Simulation summary

Formula & Space group & Method & Result \\
\hline
SrRhAsF & P4/nmm & r2SCAN & bulk elastic modulus 76 GPa \\
In3Hf4C2(0001) surface & P3m1, No. 156 & r2SCAN & E_surf 0.74 J m-2 \\